Computed values

Formula	System	Method	Remark	Initial-state part of the C 1s shift (relative to C bonded to 2 H and 2 C in gaseous EtCOOH, after adding the adsorbate-free surface's work function) [eV]
bare, unpassivated (100) TiN	C atom (in C3H5O2; bonded to 2 H and 2 C) of reacted EtCOOH (split into C3H5O2 (on Ti) and H (on Ti)), adsorbed at a surface density of 0.86 × 10¹⁴ per cm²	r²SCAN ΔSCF on r²SCAN+rVV10 geometries	not checked against measurements; other products may be lower	-0.93